At the r²SCAN+U and HSE06 level, LaTi3O7 (P21/m) shows a high-frequency relative permittivity of 6.02, an ε_0 − ε_∞ of 30.0, an index of refraction (n) of 2.45, an optical anisotropy Δn of 0.350, a reflectance R (hν < E_g) of 0.177 and an electronic contribution to the polarizability of 19.7 Å³ per formula unit.

According to r²SCAN+U and HSE06, MgMnF5 (P-1) has a high-frequency relative permittivity of 2.16, an ε_0 − ε_∞ of 3.55, an index of refraction (n) of 1.47, an optical anisotropy Δn of 0.062, a reflectance R (hν < E_g) of 0.036 and an electronic contribution to the polarizability of 5.79 Å³ per formula unit.

At the HSE06 level, CaZn2MnF8 (I-4) shows a high-frequency relative permittivity of 2.28, an index of refraction (n) of 1.51, an optical anisotropy Δn of 0.010, a reflectance R (hν < E_g) of 0.041 and an electronic contribution to the polarizability of 10.3 Å³ per formula unit.

At the r²SCAN+U and HSE06 level, SrMnTi(PO4)3 (Cc) shows a high-frequency relative permittivity of 3.20, an index of refraction (n) of 1.79, an optical anisotropy Δn of 0.055, a reflectance R (hν < E_g) of 0.080, an electronic contribution to the polarizability of 23.7 Å³ per formula unit and a highest longitudinal-optic (LO) polar mode frequency of 1245 cm^-1.